Formula, Space group, Theory, Remark, Largest atomic moment [μB], Magnetisation [T], Lead of parallel spins over the best other order [meV per magnetic atom]
Na2CuFe3O8, C2/m, r²SCAN, the magnetic order is undecided, 2.98, 0.35, -57.8